Simulation summary

crystal, system, method, remark, "ΔBE (Zr 3d, Fermi-referenced solid minus vacuum-referenced ZrF₄ gas) [eV]"
orthorhombic Hf₀.₅Zr₀.₅O₂ capacitor with TiN(111) electrodes and an excess of 5.6 oxygen atoms per nm², Zr atom (bonded to 5 O at 2.01 to 2.19 Å; 2.1 Å from the defect's centre; 3.0 Å into the orthorhombic Hf0.5Zr0.5O2 from the electrode's outer plane that the polarization points away from) at an O vacancy (4.0 Å into the orthorhombic Hf0.5Zr0.5O2 from the electrode's outer plane that the polarization points away from) in a stack, LAK ΔSCF on r²SCAN geometries, "atoms' shifts narrowly missed their lab check; one small model of the interface; the oxide has a head-to-head domain wall; a final state screened by an electron from the metal, up to 1 eV under the poorly screened one; the oxide's binding energies are probably too high", -9.54